Computed values

Calculations on In2GaN3 (space group No. 44) with PET-MAD-S 1.6 (machine-learned potential) (remark: without LO-TO splitting) yield a highest Γ-point phonon frequency of 630 cm⁻¹.